## silicon nitride cluster model Si(NH2)2F-NHSiH3 in the second intermediate state of its Si–N bond-breaking reaction with aqueous OH⁻, 1 further explicit water, etchant at 1 mol/L, associative path; at this point: adduct
ωB97M-V/SMD//B3LYP-D4 results
Si-N Wiberg bond order (bond to the leaving group): 0.34
intrinsic atomic orbital charge on the central Si: 1.80 e
intrinsic atomic orbital charge on the leaving N: -0.98 e
Si-O Wiberg bond order (new bond): 0.73

## amorphous BN with sp² bonding, one N2 molecule, at one cell's bottleneck, in a ring of 5 B and 5 N atoms, centred 1.93 Å from the nearest atom of the undisturbed glass, closest contact N to B 1.95 Å, at the transition state
r2SCAN+rVV10 results
remark: the glass is a bond-switching model; for the intact gas, which may also react with the glass
harmonic wavenumber of the guest with the glass held still (highest mode): 2160 cm-1
harmonic wavenumber of the guest with the glass held still (2nd highest mode): 500 cm-1
harmonic wavenumber of the guest with the glass held still (3rd highest mode): 490 cm-1
harmonic wavenumber of the guest with the glass held still (4th highest mode): 460 cm-1
harmonic wavenumber of the guest with the glass held still (5th highest mode): 400 cm-1

## m-ZrO2 (-111) slab in vacuum (P21/c, 5 cation layers), with 1 × (O replaced by 2 F) on each face per 44 Å² cell
r2SCAN+rVV10 results
remark: not checked against measurements; the k-mesh can miss a band edge
ionisation energy (mean of both faces): 7.41 eV
electron affinity (mean of both faces): 3.13 eV
calculated band gap (counting any surface states): 4.28 eV

## the aqueous cleavage of the Si-H bond of SiH(SiH3)2-H (a cluster model of silicon) by F⁻, 4 further explicit waters, etchant at 1 mol/L, associative path
PBE0-D3(BJ)/SMD//B3LYP-D4 results
remark: this method missed its lab check
Gibbs energy of the reactant complex relative to the separated reactants (25 °C): 28.5 kJ/mol
Gibbs energy of the first transition state relative to the separated reactants (Si-F forms, 25 °C): 72.3 kJ/mol
Gibbs energy of the intermediate relative to the separated reactants (adduct, 25 °C): 56.3 kJ/mol
Gibbs energy of the second transition state relative to the separated reactants (Si-H breaks and H transfer, 25 °C): 105.2 kJ/mol
Gibbs energy of the product complex relative to the separated reactants (25 °C): 9.2 kJ/mol

## Cu (space group No. 225), silicon atoms randomly occupying copper lattice sites, 2.9 per 100 lattice sites
LDA on PBEsol geometries results
density of states at the Fermi level: 0.30 states/(eV atom)

## lone Cu ad-atom on Al(100)
transition-state theory on RPBE with r2SCAN+rVV10's prefactor results
remark: the same calculation in r2SCAN+rVV10 missed its lab check on barriers
rate per path of hopping in the easiest direction (25 °C): 0.0039 s⁻¹
rate per path of hopping in the easiest direction (100 °C): 4.2 s⁻¹
rate per path of hopping in the easiest direction (250 °C): 12000 s⁻¹
rate per path of hopping in the easiest direction (400 °C): 1e+06 s⁻¹

## free-standing monolayer 1H-MoS2 at 6% biaxial tension with two S vacancies, one in each face and as close as possible, plus one adsorbed Al atom
r2SCAN+rVV10 results
remark: not checked against measurements; leaving the opening costs more
barrier to pass through the sheet from where it lands: 0.63 eV
barrier to pass through the sheet from its deepest site: 0.64 eV

## bare Ag(111), ordered monolayer of the phosphonic acid C18H39O3P (R-PO(OH)2 → RPO3H* + ½ H2, R = octadecyl), 3.97 molecules per nm², 2 per cell
rev-vdW-DF2 results
remark: not checked against measurements
reaction energy per molecule (from the uncoated surface and the gas, negative if favourable): -2.52 eV
reaction energy per area (from the uncoated surface and the gas, negative if favourable): -10.0 eV/nm²
work function of the uncoated surface: 4.80 eV

## otherwise H-covered Si0.75Ge0.25(001)-2×1, strained to the lattice of Si (−1.0%), reaction Cl* + H* → HCl(g) (recombinative desorption) at the two atoms of one dimer (Si-Cl and Si-H), 2.36 nm² cell
ωB97M-V//r2SCAN+rVV10 with a CCSD(T) cluster correction results
remark: not checked against measurements; one random arrangement of the alloy
reaction energy (to the separated products): 3.02 eV
reaction energy (to the adsorbed products, before desorption): 2.80 eV
desorption energy of the gaseous product: 0.22 eV

## substitutional Al on the Hf site at the 90° head-to-tail (011) domain wall of orthorhombic Pca2_1 HfO2, a twin that exchanges b and c, by the operation (a,c,b), charge -1, defect at (0, 0, 0) of the non-polar parent's cell, one defect per 74 Å² of wall
r2SCAN+rVV10 results
remark: not checked against measurements; the periodic cell distorts the wall's potential step; the wall slides freely from some places; uncorrected for its images' field, which can attract the wall
binding energy to the wall (positive if they attract): 0.326 eV

## aqueous conversion of [Co(NH3)(H2O)5]²⁺ (octahedral, quartet) to [Co(NH3)(H2O)4]²⁺ (trigonal bipyramidal, quartet), balanced by liquid water
r2SCAN-D4/SMD//B3LYP-D4 with no outer waters results
remark: not checked against measurements
standard Gibbs energy change at 25 °C: 19.8 kJ/mol

## Cu(cyclo[CH2CH2CHCHCH2CHCHCH])(hfac) adsorbed on Al-terminated θ-CuAl2(001), hfac: hexafluoroacetylacetonate
r2SCAN+rVV10//rev-vdW-DF2 results
remark: the same calculation in rev-vdW-DF2 missed its lab check; a pose with a barely broken bond is lower; some starts fell apart, so it may be short-lived
formation energy (against Cu(s), CH4(g), H2O(g), HF(g) and H2(g)): 16.53 eV

## the gas-phase dissociative ionization e⁻ + SnMe(OH)2 → SnMe(OH)⁺ + OH + 2 e⁻
r2SCAN-D4//ωB97X-D3(BJ) results
remark: not checked against measurements
thermochemical threshold energy at 0 K: 10.59 eV

## single HF molecule on suspended graphene with one H-terminated nanopore (ten atoms of two adjacent rings missing, one H on each of 8 rim atoms), at the transition state for passing through
r2SCAN+rVV10 results
harmonic wavenumber of the guest with the sheet held still (highest mode): 3968 cm-1
harmonic wavenumber of the guest with the sheet held still (2nd highest mode): 216 cm-1
harmonic wavenumber of the guest with the sheet held still (3rd highest mode): 157 cm-1
imaginary wavenumber along the path with the sheet held still: 194 cm-1

## the aqueous cleavage of the Si-N bond of Si(NHSiH3)3-NH2 (a cluster model of silicon nitride) by HF with H3PO4, 3 further explicit waters, etchant at 1 mol/L, its parts already together, associative path
ωB97M-V/SMD//B3LYP-D4 results
remark: this method missed its lab check
Gibbs energy of the reactant complex relative to the separated reactants (25 °C): -7.9 kJ/mol
Gibbs energy of the first transition state relative to the separated reactants (Si-O forms, 25 °C): 9.7 kJ/mol
Gibbs energy of the first intermediate relative to the separated reactants (adduct, 25 °C): -10.0 kJ/mol
Gibbs energy of the second transition state relative to the separated reactants (H transfer, 25 °C): -3.8 kJ/mol
Gibbs energy of the second intermediate relative to the separated reactants (adduct, 25 °C): -25.4 kJ/mol
Gibbs energy of the third transition state relative to the separated reactants (Si-F forms and 2 H transfers, 25 °C): 14.2 kJ/mol

## an isolated pair of neutral Sb and Pb atoms, lowest electronic state found, classical scattering by the repulsive part of the potential, by centre-of-mass energy
scalar-relativistic ωB97M-V results
remark: not checked against measurements
momentum-transfer cross section (at 100 eV): 5.98 Å²
momentum-transfer cross section (at 300 eV): 3.98 Å²
momentum-transfer cross section (at 1000 eV): 2.33 Å²
momentum-transfer cross section (at 3000 eV): 1.30 Å²

## Si2N2O on Si(001), Si dangling bond (backed by three Si, a centre of the Pb family) near the interface, 0.8 Å into the Si from interface 1, total charge 0, reaction: Si• + NH3 → Si-NH2 + H
HISS results
remark: one path at one site in one model; the bonds that change differ from those named; the released atom ends up bonded, not free; not checked against measurements
energy of the transition state relative to the neutral dangling bond alone and NH3 in the gas: 1.74 eV

## AlN, layered hexagonal, buckling suppressed by constraint, cation-site dopants Zn (8.33%) and Si (8.33%), clamped to the wurtzite phase's (0001) plane at -2% biaxial strain, one quasi-random Al40Zn4Si4N48 cell
DFT-LDA results
remark: the same calculation in HSE06 missed its lab check
calculated band gap (counting any defect levels): 3.40 eV

## beta-Ga2O3, pair made of a gallium vacancy and aluminum on the gallium site, in the lowest form on its migration path
HSE06 hybrid DFT results
remark: depends on the cell's size; a rival form or path lies close; not checked against measurements
lowest principal value of the elastic dipole (positive if it expands the crystal) (charge -3, Fermi level at the valence band top): -10.5 eV
middle principal value of the elastic dipole (positive if it expands the crystal) (charge -3, Fermi level at the valence band top): 6.3 eV
highest principal value of the elastic dipole (positive if it expands the crystal) (charge -3, Fermi level at the valence band top): 6.6 eV

## antipolar orthorhombic (Pbca) ZrO2 with La on 6.25% of the cation sites, Si on 3.12% of the cation sites and compensating vacancies on 1.56% of the O sites, stress-free, one quasi-random Zr29La2SiO63 cell
HSE06 on r2SCAN+rVV10 geometries results
remark: not checked against measurements
calculated band gap (counting any defect levels): 5.24 eV

## (111) surface of iridium with 25% of its fcc hollows occupied by oxygen in a 2×2 superstructure, I atom (in HISi; bonded to Si, and to Ir of the surface) of reacted SiH2I2 (split into HISi (on Ir and O), OH (with O from the slab, with no bond to the surface) and I (on Ir)), coverage 0.98 per nm²
r2SCAN ΔSCF on r2SCAN+rVV10 geometries results
remark: not checked against measurements; other products may be lower
core-level I 3d5/2 binding-energy shift (relative to I bonded to Si in gaseous SiH2I2, after adding the adsorbate-free surface's work function): -1.56 eV
initial-state part of the I 3d5/2 shift (relative to I bonded to Si in gaseous SiH2I2, after adding the adsorbate-free surface's work function): 1.18 eV
final-state (screening) part of the I 3d5/2 shift (relative to I bonded to Si in gaseous SiH2I2, after adding the adsorbate-free surface's work function): -2.74 eV

## hydroxylated monoclinic HfO2(-111), with 2.3 terminal OH and 2.3 bridging OH per nm², O atom (bonded to C) of intact adsorbed tricarbonyl(2,3-dimethylbutadiene)ruthenium, coverage 0.76 per nm²
HSE06 ΔSCF on r2SCAN+rVV10 geometries results
remark: not checked against measurements
core-level O 1s binding-energy shift (relative to O bonded to C in gaseous Ru(dmbd)(CO)3): 0.14 eV

## In2O3 with an amorphous structure, In atom (neighbours O at 2.09, 2.11, 2.18, 2.26 and 2.47 Å; H at 1.83 Å; nearest metal In at 3.09 Å; 1.83 Å from the defect) at an O vacancy holding two H (charge 0; as two H on metals; the missing O was bonded to 4 In; nearest metals In at 1.8 Å, In at 2.4 Å, In at 2.5 Å, In at 3.1 Å and In at 3.7 Å)
LAK on r2SCAN geometries results
remark: such values missed their lab check, which had only other elements; a learned potential made the glass
quadrupole coupling C_Q of ¹¹⁵In: 268 MHz
field-gradient asymmetry η: 0.79

## tetragonal (P42/nmc) Hf0.5Zr0.5O2 with Pb on 6.25% of the cation sites and compensating vacancies on 3.12% of the O sites, stress-free, one quasi-random Hf15Zr15Pb2O62 cell
HSE06 on r2SCAN+rVV10 geometries results
remark: the same calculation in r2SCAN+rVV10 missed its lab check; the tetragonal cell is distorted, and is tetragonal only on average
energy relative to the polar Pca21 phase: 5.7 meV per formula unit

## low quartz (O2Si), magnesium in an interstitial position
HSE06 hybrid DFT results
remark: a lower state may be missing; a further charge may be stable; this method missed its lab check
highest stable charge: 2 e
lowest stable charge: 0.00 e

## InP (space group No. 216), ordered alloy with C substituting for 1 of 8 In atoms, neutral In7CP8 cell of symmetry F-43m, in shear on (111) along [11-2], other stresses relaxed
r2SCAN meta-GGA results
strain energy (at 1.4% shear strain): 0.3 meV/atom
strain energy (at 3.5% shear strain): 2.0 meV/atom
strain energy (at 7% shear strain): 7.7 meV/atom
strain energy (at 10.5% shear strain): 16.4 meV/atom
strain energy (at 14% shear strain): 27.8 meV/atom
strain energy (at 17.5% shear strain): 41.2 meV/atom

## calcium-doped tetragonal Hf0.5Zr0.5O2 (space group P42/nmc) with Ca on 6.25% of its cation sites and compensating vacancies on 3.12% of its O sites, stress-free, one quasi-random Hf15Zr15Ca2O62 cell
r2SCAN+rVV10 results
remark: this method missed its lab check; the tetragonal cell is distorted, and is tetragonal only on average
energy relative to the polar Pca21 phase: -20.3 meV per formula unit

## amorphous ZrF4 model, reaction Zr* + 4 F* + Al(CH3)3(g) → Zr vacancy + ZrF3(CH3)(g) + AlF(CH3)2(g) at a top Zr atom (originally bonded to 6 F), 1.39 nm² cell
rev-vdW-DF2//r2SCAN+rVV10 results
remark: r2SCAN+rVV10 missed its lab check on which materials etch; one site of one small amorphous model
overall reaction energy per atom removed: 2.62 eV

## Si segregant at the Ta-terminated Rh(111)/WC-type TaN(0001) coincidence interface, one solute atom per 1.00 nm², matched at 16:13 surface cells, rotated by 13.9°, TaN strained by 1.5% and 1.5%
DFT (PBEsol) results
remark: the same calculation in r2SCAN missed its lab check; an idealized interface, with no sites tried inside the TaN; the conductor would break within itself first
Rice-Wang change in the work of separation per solute atom (negative if embrittling) (solute on the Rh fracture surface): -0.61 eV

## a shorted capacitor of tetragonal (P4mm) BaTiO3 (001) between SrO-ended SrMoO3(001) electrodes, 17 cation planes thick, ending in TiO2, cubic perovskite SrMoO3 strained to fit the film, abrupt single-domain model
r2SCAN+rVV10 results
remark: this method missed its lab check; carriers spilled into the film in r2SCAN+rVV10, so barriers and fields reflect a pinned band edge, not the interface; includes any change in the interface's bonding
change in the electron barrier on polarization switching (pointing away from the electrode minus toward it): 0.47 eV
change in the electron barrier on polarization switching (pointing away from the electrode minus toward it, scaled to a thick film): 0.66 eV
effective screening length: 0.085 Å

## gas-phase reaction SnMe4 + H2S → SnMe3(SH) + CH4
transition-state theory on CCSD(T)//PBE0-D3(BJ) results
remark: not checked against measurements; the barrier from the reactants' complex may be much higher
log10 of the rate per molecule in s⁻¹ under 100 Pa of the co-reactant (200 °C): -14.2
log10 of the rate per molecule in s⁻¹ under 100 Pa of the co-reactant (300 °C): -11.1
log10 of the rate per molecule in s⁻¹ under 100 Pa of the co-reactant (400 °C): -8.9

## AlN (space group No. 186), substitutional Sb on the Al site at the (11-20) prismatic stacking fault, with a shift of 1/2[1-101], charge 0
r2SCAN meta-GGA results
Bader charge of Sb (on the site nearest the fault plane): 1.49 e
distance from Sb to its nearest atom (on the site nearest the fault plane): 2.109 Å
Bader charge of Sb (far from the fault): 1.49 e
distance from Sb to its nearest atom (far from the fault): 2.082 Å
relaxation volume (far from the fault): 12.2 Å³